compound, symmetry, case, theory, remark, total energy minus that of the P-3m1 configuration in which 0% of pairs are unlike [meV/atom]
trigonal HfNbAlC, "P-3m1, trigonal", "P-3m1 configuration, 17% heteroatomic pairs", PBE, doubtful, -6.123